the (001) Ir₂AlSb₃Te₂ surface in Pc was studied in r2SCAN (remark: may be polar), where its E_surf equals 0.81 J/m2.
The (331) surface of half-Heusler LiMgSb in F-43m was studied in r2SCAN+rVV10, where its E_surf equals 0.65 J/m2.